formula; symmetry; system; functional; result
Au1 Ca1 Sc1 Te3; P21/m, No. 11; Mössbauer signal from 197Au nuclei; r2SCAN+rVV10; "quadrupole splitting (QS) at the Au site 1.24 mm/s; EFG Vzz (Au) 11.0 ×10²¹ V/m²; asymmetry parameter of the electric field gradient at Au 0.63"
Au1 Nb2 Sn1; I4/mmm, No. 139; Mössbauer signal from 197Au nuclei; DFT (r2SCAN); "quadrupole splitting (QS) at the Au site -2.43 mm/s; EFG Vzz (Au) -22.9 ×10²¹ V/m²; asymmetry parameter of the electric field gradient at Au 0.00"
P63/mmc BN (0001)/Fm-3m PbS (100) interface; -; -; r2SCAN+rVV10 with HSE06 band edges; CBO (BN − PbS) 2.92 eV
Ag2 Ga8 Ir1; C2/m, No. 12; Mössbauer signal from 193Ir nuclei; DFT (r2SCAN); "quadrupole splitting (QS) at the Ir site -1.51 mm/s; EFG Vzz (Ir) -9.61 ×10²¹ V/m²; asymmetry parameter of the electric field gradient at Ir 0.31"